Task: estimate the DFT (PBEsol) result for a (001)-oriented rutile hafnium dioxide surface (9.6 Å thin film).
Answer: computed energy band gap 3.98 eV
In experiments on bulk HfO2 (phase not stated), the band gap is 5.8 eV.

Q: What does TASK give for a (010)-oriented LiSeAsS surface (Cm) (7.9 Å thin film)?
A: The electron affinity χ is 4.19 eV.

Q: What does DFT-LDA give for a (110)-oriented Mg₂NbPd₃ surface (P4/mmm) (4.1 Å thin film)?
A: The mean density of states in a window of roughly ±0.2 eV centred on EF is 0.805 states/eV per atom.

Task: estimate the r2SCAN+SOC result for a (010)-oriented Ti₄W surface (P2₁/m) (4.6 Å thin film).
Answer: mean density of states in a window of roughly ±0.2 eV centred on EF 1.694 states/eV per atom

Q: What does DFT (r2SCAN) give for a neutral O vacancy (next to 1 Ga, 1 Mg and 2 V) in MgVGaO₄ (Imma) (28-site supercell)?
A: The average outward relaxation of the first-neighbor shell around the defect is -0.070 angstrom and the largest host-atom relaxation distance is 0.301 angstrom.

Q: What does DFT (r2SCAN) give for P substituting for O (site 2 of 4) in UI2O8 (P21/c) (1 in 32)?
A: The net μ_spin per cell is 1 Bohr magnetons and the largest local spin magnetic moment μ_spin is 0.534 Bohr magnetons.

Q: What does DFT (r2SCAN) give for a neutral Ga vacancy (site 1 of 4) in In3Ga4AlSb8 (Cm) (48-atom cell, from the pure elements)?
A: The energy of formation is 2.54 eV.

Q: What does sX-LDA give for a (112̄0)-oriented CsRbAuCl surface (R3m) (14.4 Å thin film)?
A: The ionisation energy is 4.53 eV.

Task: estimate the MS1 result for substitutional Cd on the Al site in MgZrRhAl (F4̄3m) (site fraction 1/8) (remark: doubtful: it includes the strain energy of another functional's geometry).
Answer: ΔE_sub 1.17 eV

Q: What does N12 give for Sn substituting for Ga in ZnGaAsS (R3m) (1 in 13) (remark: doubtful: it includes the strain energy of another functional's geometry)?
A: The ΔE_sub is 1.66 eV.

Q: What does hybrid DFT (HSE06) give for Cd substituting for In in Sr3InO (Pm-3m) (1 in 8)?
A: The mean density of states in a window of roughly ±0.4 eV centred on EF is 0.529 states/eV per atom.

Task: estimate the MACE-MPA-0 (machine-learned potential) result for ordered Mg₁.₅Zn₀.₅In (P4/mmm).
Answer: elastic stiffness constant C44 13.55 GPa, Poisson's ratio (Voigt–Reuss–Hill average) 0.352, isotropic aggregate VP 3.538 km s⁻¹, transverse sound velocity vt of the polycrystalline aggregate 1.690 km s⁻¹ and ΘD (elastic) 202.8 K

Q: What does DFT (r2SCAN) give for a neutral Ni vacancy in Ni2Se3 (R-3c) (30-atom cell, Ni-rich)?
A: The energy of formation is 1.36 eV.

Task: estimate the DFT-LDA result for RbNaPtC₆N₆ (P312).
Answer: conduction-band effective mass 2.57 m_0

Q: What does MS2 give for a neutral Sc vacancy (8-fold site) in Sc₅Si₃ (P6₃/mcm) (32-atom supercell, Si-rich conditions) (remark: doubtful: it includes the strain energy of another functional's geometry)?
A: The energy of formation is 1.41 eV.

Q: What does DFT (r2SCAN) give for a (112̄0)-oriented CdBiSb surface (P3m1) (10.6 Å thin film) (remark: doubtful: it includes the strain energy of another functional's geometry)?
A: The γ_surf is 0.32 J m-2.